{"compound": "ThNI", "space_group": "P4/nmm, #129", "method": "HSE", "computed E_g (direct) [eV]": 3.61}
{"compound": "Hf3Co7Be2", "space_group": "R-3m", "method": "GGA-PBE", "magnetic moment [μ_B/atom]": 0.22}
{"compound": "LaMoN3", "space_group": "R3c, #161", "method": "r²SCAN+D4", "ΔH_f [eV/atom]": -1.17}
{"compound": "CaRh2B2", "space_group": "Fddd, #70", "method": "GGA-PBE", "shear modulus of elasticity [GPa]": 53, "E [GPa]": 143}
{"compound": "Cs3TaS4", "space_group": "Pnma, #62", "method": "r²SCAN+rVV10", "magnetic moment [μ_B/atom]": 0.00}
{"compound": "Co2TiGe", "space_group": "Fm-3m, #225", "method": "r²SCAN", "crystallographic density D_x [g/cm^3]": 8.10, "crystal binding energy relative to isolated atoms [eV/atom]": 5.01, "Fermi-level density of states [per eV per atom]": 0.199}
{"compound": "VFeB8", "space_group": "P2/m, #10", "method": "GGA-PBE", "crystallographic density D_x [g/cm^3]": 4.29, "signed distance to the hull of all other phases (positive above) [meV per atom]": 46, "crystal binding energy relative to isolated atoms [eV/atom]": 6.30, "Fermi-level density of states [per eV per atom]": 0.30}
{"compound": "Rb4Tl4BaO5", "space_group": "I4/m, #87", "method": "r²SCAN+rVV10", "remark": "the magnetic order is undecided", "maximum on-site magnetic moment [μ_B]": 0.06, "μ_0M [T]": 0.00, "abs(P(E_F)) [%]": 30, "energetic preference for ferromagnetism over the lowest-lying alternative ordering [meV per magnetic atom]": 0.9}
{"compound": "BaTaO2F3", "space_group": "P21", "method": "r²SCAN+rVV10", "ΔH_f [eV/atom]": -3.66}
{"compound": "Mn3Cr2S6", "space_group": "C2/m, #12", "method": "r²SCAN+rVV10", "magnetic moment [μ_B/atom]": 0.00}
{"compound": "TiMnFe", "space_group": "Cmcm, #63", "method": "r²SCAN", "maximum on-site magnetic moment [μ_B]": 2.54, "μ_0M [T]": 0.91, "abs(P(E_F)) [%]": 55}
{"compound": "SrCrHO2", "space_group": "Pmma, #51", "method": "r²SCAN", "crystallographic density D_x [g/cm^3]": 5.14, "signed distance to the hull of all other phases (positive above) [meV per atom]": 13, "crystal binding energy relative to isolated atoms [eV/atom]": 4.78}
{"compound": "Re3N", "space_group": "P-6m2, #187", "method": "r²SCAN", "crystallographic density D_x [g/cm^3]": 19.46, "crystal binding energy relative to isolated atoms [eV/atom]": 6.96, "Fermi-level density of states [per eV per atom]": 0.418}
{"compound": "(SOCl2)(PO2Cl3)", "space_group": "P1, #1", "method": "r²SCAN+D4", "ΔH_f [eV/atom]": -0.91}
{"compound": "CaSc2GaC", "space_group": "P4/mmm, #123", "method": "r²SCAN", "shear modulus of elasticity [GPa]": 59, "E [GPa]": 142}
{"compound": "Li4BeZnGe2", "space_group": "P-6m2, #187", "method": "r²SCAN", "mean atomic volume [Å^3/atom]": 15.3}